DFT results

Formula, Space group, System, Functional, Average volume per atom [Å³/atom]
TiPdZn2, "Fm-3m, No. 225", +1.6% [110] uniaxial strain, AM05, 13.9
Ba2SrZr2SnO9, "P3m1, No. 156", pressure: 8 GPa, rigid-ion Morse (force field), 13.8